Formula  Space group  System  Method  Surface energy γ [J/m^2]
Li7Sn2  Cmmm  (100) face, terminated by 2 Li, with Li3Sn beneath  r2SCAN  0.55